TaN (Fm-3m, cubic), C randomly substituted for N, c = 5.8/100 per lattice site, or 12% relative to N sites only; r2SCAN on PBEsol geometries (remark: the perfect host distorts too); rough share of the projected density of states at the Fermi level (on Ta): 87 %; rough share of the projected density of states at the Fermi level (on N): 12 %; rough share of the projected density of states at the Fermi level (on C): 1 %
Mo3Al (Pm-3n, cubic), random vacancies on the Al sublattice, c = 3.1/100 per lattice site, or 12% relative to Al sites only; r2SCAN on PBEsol geometries; rough share of the projected density of states at the Fermi level (on Al): 0.0 %; rough share of the projected density of states at the Fermi level (on Mo): 100 %
NiSi2 (Fm-3m), randomly placed Ni atoms on Si sites, 2.9 per 100 lattice sites, or 4% of the Si sites; r2SCAN on PBEsol geometries; rough share of the projected density of states at the Fermi level (on Ni): 71 %; rough share of the projected density of states at the Fermi level (on Si): 29 %
NiAl (Pm-3m, cubic), Ni randomly substituted for Al, c = 6.1/100 per lattice site, or 12% relative to Al sites only; r2SCAN on PBEsol geometries; rough share of the projected density of states at the Fermi level (on Ni): 94 %; rough share of the projected density of states at the Fermi level (on Al): 6 %